Simulation summary

## V5S2 [I4/mmm, #139]
rVV10 results
electronic density of states near the Fermi level (within about 0.2 eV): 0.904 states/eV per atom
polycrystalline shear modulus in the Voigt-Reuss-Hill approximation: 31.87 GPa
VRH Young's modulus: 85.11 GPa
elastic stiffness coefficient c11: 263.5 GPa
elastic stiffness coefficient c12: 84.06 GPa
elastic stiffness coefficient c13: 30.29 GPa

## Mo2Ru3 [I4/mmm]
TPSS results
electronic density of states near the Fermi level (within about 0.2 eV): 1.225 states/eV per atom